HSE06+D3(BJ) run on Ta2WVS8 (space group Pmm2), neutral tantalum monovacancy (site 2 of 2), 24-atom simulation cell finished: DOS within ~0.4 eV of E_F = 0.225 states/eV per atom, near-E_F spin polarization = -2.39 %, total magnetization of the cell = 0.997 Bohr magnetons, largest atomic spin magnetic moment = 0.225 Bohr magnetons
r²SCAN+SOC run on YCuP (space group I41md), lutetium atom occupying an yttrium lattice site, 1 of 10 replaced finished: DOS within ~0.4 eV of E_F = 0.371 states/eV per atom